IrAsF6 (space group R-3) by PBEsol (remark: without LO-TO splitting) -> highest Γ-point phonon frequency 550 1/cm